DFT results

Task: estimate the r2SCAN+rVV10 result for a random alloy of Sb1.5Y0.5S3 [Pnma].
Answer: mixing energy 20.5 meV atom⁻¹, interaction parameter Ω 0.274 eV per shared site, density 4.53 g/cm³ and volume in excess of the Vegard's law prediction -0.7 %